| formula | symmetry | system | theory | result |
|---|---|---|---|---|
| Al<sub>2</sub>ScSn | P4/mmm, no. 123 | on the lattice of Mg2ScSn | LDA | mean density of states in a window of roughly ±0.2 eV centred on E<sub>F</sub> 0.522 states/eV per atom |
| Hf<sub>2</sub>CrIn | P4/mmm, no. 123 | +2.4% uniaxial strain along [100], other dimensions held | OFR2 | mean density of states in a window of roughly ±0.2 eV centred on E<sub>F</sub> 0.669 states/eV per atom; average band velocity magnitude at E<sub>F</sub> 3.174 10⁵ m/s; strain energy 6.599 meV per atom; tension-positive uniaxial stress 4.827 GPa |
| A15 V<sub>3</sub>Ge | Pm-3n, no. 223 | +2.4% shear strain between [001] and [110] | PBEsol | mean density of states in a window of roughly ±0.2 eV centred on E<sub>F</sub> 1.510 states/eV per atom; strain energy 0.517 meV per atom; σ<sub>shear</sub> 1.046 GPa |
| RhIn<sub>2</sub> | P4/mmm, no. 123 | on the lattice of CoIn2 | r²SCAN+rVV10 | mean density of states in a window of roughly ±0.2 eV centred on E<sub>F</sub> 0.405 states/eV per atom; average band velocity magnitude at E<sub>F</sub> 8.560 10⁵ m/s |
| orthorhombic platinum silicide | - | +2.25% shear strain between [010] and [100] | HSE06 | mean density of states in a window of roughly ±0.2 eV centred on E<sub>F</sub> 0.180 states/eV per atom; strain energy 1.307 meV per atom; σ<sub>shear</sub> 1.323 GPa |
| YZr<sub>2</sub>Ni<sub>2</sub> | I4/mmm, no. 139 | on the lattice of YTa2Ni2 | HSE06 | mean density of states in a window of roughly ±0.2 eV centred on E<sub>F</sub> 0.885 states/eV per atom |
| CaMgAu<sub>2</sub> | P4/mmm, no. 123 | +1.2% shear strain between [100] and [001] | MGGAC | mean density of states in a window of roughly ±0.2 eV centred on E<sub>F</sub> 0.377 states/eV per atom; average band velocity magnitude at E<sub>F</sub> 8.592 10⁵ m/s |
| Ag<sub>2</sub>CuIn | I4/mmm, no. 139 | on the lattice of Pd2CuIn | HSE06 | mean density of states in a window of roughly ±0.2 eV centred on E<sub>F</sub> 0.210 states/eV per atom; average band velocity magnitude at E<sub>F</sub> 16.15 10⁵ m/s |
| FeGa | Pm-3m, no. 221 | - | HSE06 | mean density of states in a window of roughly ±0.2 eV centred on E<sub>F</sub> 0.653 states/eV per atom; spin polarization around the Fermi energy -63.15 %; C11 -348.5 GPa; C12 251.5 GPa; C44 -372.9 GPa; largest atomic spin magnetic moment 3.093 μB |
| Pb<sub>2</sub>ZnSnTe<sub>4</sub> | P4mm, no. 99 | - | PBEsol | mean density of states in a window of roughly ±0.2 eV centred on E<sub>F</sub> 0.177 states/eV per atom |
| Al<sub>4</sub>N<sub>2</sub>PSb | Pm, no. 6 | - | r2SCAN | mean density of states in a window of roughly ±0.2 eV centred on E<sub>F</sub> 0.104 states/eV per atom |
| C11b molybdenum digermanide | - | +0.8% uniaxial strain along [001] | OFR2 | mean density of states in a window of roughly ±0.2 eV centred on E<sub>F</sub> 0.221 states/eV per atom; average band velocity magnitude at E<sub>F</sub> 3.943 10⁵ m/s; strain energy 1.201 meV per atom; tension-positive uniaxial stress 2.480 GPa |
| TaNiSi | F-43m | - | PBEsol | mean density of states in a window of roughly ±0.2 eV centred on E<sub>F</sub> 0.736 states/eV per atom; average band velocity magnitude at E<sub>F</sub> 3.846 10⁵ m/s; Voigt–Reuss–Hill shear modulus 79.31 GPa; Young's modulus (Voigt–Reuss–Hill average) 210.5 GPa; C11 305.2 GPa; C12 151.4 GPa |
| LaNi<sub>3</sub>ZnAl | P2/m, no. 10 | - | PBEsol | mean density of states in a window of roughly ±0.2 eV centred on E<sub>F</sub> 0.764 states/eV per atom; Voigt–Reuss–Hill shear modulus 47.82 GPa; Young's modulus (Voigt–Reuss–Hill average) 126.9 GPa; orientationally averaged unscreened plasma frequency 4.195 eV; bulk resistivity × MFP, directional mean 11.66 10⁻¹⁶ Ω m²; Poisson's ratio from the Hill-averaged bulk and shear moduli 0.327 |
| GeB | Iba2 | - | PBEsol | mean density of states in a window of roughly ±0.2 eV centred on E<sub>F</sub> 0.143 states/eV per atom |
| Ca<sub>2</sub>Ru | Fm-3m, no. 225 | - | LDA | mean density of states in a window of roughly ±0.2 eV centred on E<sub>F</sub> 0.863 states/eV per atom; average band velocity magnitude at E<sub>F</sub> 1.379 10⁵ m/s; Voigt–Reuss–Hill shear modulus 19.08 GPa; Young's modulus (Voigt–Reuss–Hill average) 50.39 GPa; C11 97.80 GPa; C12 21.34 GPa |
| Ag<sub>4</sub>CuAl<sub>5</sub> | P-6m2, no. 187 | - | PBEsol | mean density of states in a window of roughly ±0.2 eV centred on E<sub>F</sub> 0.237 states/eV per atom; Voigt–Reuss–Hill shear modulus 38.67 GPa; Young's modulus (Voigt–Reuss–Hill average) 103.8 GPa; C11 149.8 GPa; C12 90.31 GPa; C13 76.64 GPa |
| SrScAu<sub>2</sub>Ga<sub>2</sub> | P-3m1, no. 164 | - | WC | mean density of states in a window of roughly ±0.2 eV centred on E<sub>F</sub> 0.465 states/eV per atom |
| CaAuSi | P-6m2 | - | rev-vdW-DF2 | mean density of states in a window of roughly ±0.2 eV centred on E<sub>F</sub> 0.420 states/eV per atom; average band velocity magnitude at E<sub>F</sub> 6.382 10⁵ m/s |
| SrRhGe<sub>3</sub> | I4mm, no. 107 | - | vdW-DF2 | mean density of states in a window of roughly ±0.2 eV centred on E<sub>F</sub> 0.422 states/eV per atom |
| TiAu<sub>2</sub> | I4/mmm, no. 139 | +2.4% biaxial strain in the (100) plane | AM05 | mean density of states in a window of roughly ±0.2 eV centred on E<sub>F</sub> 0.696 states/eV per atom; average band velocity magnitude at E<sub>F</sub> 2.195 10⁵ m/s; spin polarization around the Fermi energy 16.02 %; largest atomic spin magnetic moment 0.259 μB |
| TiPtAu | P4/nmm | - | N12 | mean density of states in a window of roughly ±0.2 eV centred on E<sub>F</sub> 0.461 states/eV per atom |
| AuZn<sub>2</sub>Ga | P4/mmm, no. 123 | - | PBEsol | mean density of states in a window of roughly ±0.2 eV centred on E<sub>F</sub> 0.278 states/eV per atom; orientationally averaged unscreened plasma frequency 7.824 eV; in-plane Drude plasma frequency 8.089 eV; ω<sub>p</sub> ∥ c 7.265 eV; bulk resistivity × MFP, directional mean 9.700 10⁻¹⁶ Ω m²; basal-plane resistivity scaling figure of merit (ρ<sub>0λ</sub>) 9.000 10⁻¹⁶ Ω m² |
| Pd<sub>2</sub>Tl<sub>3</sub> | P-3m1, no. 164 | - | rMS-RPBEl | mean density of states in a window of roughly ±0.2 eV centred on E<sub>F</sub> 0.274 states/eV per atom |